With PBEsol, we obtain for Ag₂S₃(100) in Fdd2, #43 (film 6.0 angstroms in thickness) a γ_surf of 0.41 J/m².
Calculations on the (110) surface of BaAuO2 in C2/m (8.8 Å film) with SevenNet-0 (machine-learned potential) yield a γ_surf of 0.81 J/m².
Calculations on the (100) surface of RhNi in I41/amd (9.0 Å film) with LDA (remark: doubtful: it includes the strain energy of another functional's geometry) yield a γ_surf of 2.96 J/m².
With r2SCAN, we obtain for the (100) surface of ZrTa2C in Cmmm (7.2 Å film) a γ_surf of 2.29 J/m².
With PET-MAD-S 1.6 (machine-learned potential), we obtain for La₄InGa₃(112̄0) in R3̄m, #166 (film 5.3 angstroms in thickness) (remark: doubtful: the cells may differ in a second way, such as a distortion that only some of them made, so their differences needn't come from the stated change) a γ_surf of 0.88 J/m².
Calculations on the (100) surface of LaAu3Al3 in Pmmn (8.8 Å film) with HSE06 (remark: doubtful: it includes the strain energy of another functional's geometry) yield a γ_surf of 1.17 J/m².
Calculations on TaMo₂N₃(101̄0) in P3̄1m, #162 (film 12.9 angstroms in thickness) with PET-MAD-S 1.6 (machine-learned potential) yield a γ_surf of 2.63 J/m².
Calculations on Hg₃ZnSe₂Te₂(112̄0) in R3m, #160 (film 8.8 angstroms in thickness) with AM05 (remark: doubtful: it includes the strain energy of another functional's geometry) yield a γ_surf of 0.14 J/m².
With PBEsol, we obtain for the (11-20) surface of Zn4SSe2Te in R3m (6.0 Å film) a γ_surf of 0.38 J/m².
With BEEF-vdW, we obtain for Ba₂AuO₂I(112̄0) in R3̄m, #166 (film 8.7 angstroms in thickness) a γ_surf of 0.42 J/m².
Calculations on the (110) surface of Heusler TiPd2Al in Fm-3m (10.9 Å film) with SevenNet-l3i5 (machine-learned potential) yield a γ_surf of 1.31 J/m².
Calculations on the (11-20) surface of IrCo4Ag3 in P3m1 (4.0 Å film) with HSE06 (remark: doubtful: it includes the strain energy of another functional's geometry) yield a γ_surf of 1.45 J/m².
With PBEsol, we obtain for the (101) surface of Mn8Co in I4/mmm (12.5 Å film) (remark: doubtful) a γ_surf of 3.39 J/m².
Calculations on Ti₃Mo₂Zn(101) in P4/mmm, #123 (film 12.0 angstroms in thickness) with PBEsol yield a γ_surf of 2.46 J/m².
With LDA+U, we obtain for the (001) surface of YFeF6 in Fm-3m (8.2 Å film) (remark: doubtful: it includes the strain energy of another functional's geometry) a γ_surf of 0.67 J/m².
Calculations on Ba₂CoN₂(001) in I4/mmm, #139 (film 12.7 angstroms in thickness) with LDA yield a γ_surf of 0.55 J/m².